When S on O's site next to interstitial Cu in monoclinic HfO2 (P21/c) (charge +2, spin 1/2, on the O site with 3 Hf at a mean 2.08 Å, about C1 symmetry, nucleus: Hf with 7 O at 2.04 to 2.20 Å, 3.0 Å from the atom with the most spin) is calculated with DD-PBE0 on HSE06 geometries (remark: hardly checked against measurements for such a metal; the isotropic part lacks core polarization), the ¹⁷⁷Hf isotropic hyperfine parameter a_iso is -3.42 MHz and the axial part (A∥ − A_iso)/2 of the ¹⁷⁷Hf hyperfine tensor is 0.29 MHz.